{"compound": "cubic FrLiMoO4", "space_group": "#216", "method": "r²SCAN+U", "DOS effective mass md* of the conduction band [m0]": 5.4, "conduction band effective density of states Nc at 300 K [cm⁻³]": 3.1e+20, "energy separation to the next conduction band [eV]": 0.07, "effective mass (holes) [m0]": 4.2, "density of states effective mass of holes [m0]": 17, "effective density of states for holes at T = 300 K [cm⁻³]": 1.8e+21}
{"compound": "monoclinic C4H7I2NS2", "space_group": "#9", "method": "r²SCAN+rVV10", "DOS effective mass md* of the conduction band [m0]": 13, "conduction band effective density of states Nc at 300 K [cm⁻³]": 1.1e+21, "energy separation to the next conduction band [eV]": 0.00, "effective mass (holes) [m0]": 7.7, "density of states effective mass of holes [m0]": 14, "effective density of states for holes at T = 300 K [cm⁻³]": 1.3e+21}